Simulation summary

compound; symmetry; method; shear modulus μ [GPa]; Young's modulus E [GPa]
MgCoPt6O12; Pmmm; r²SCAN+U; 80; 213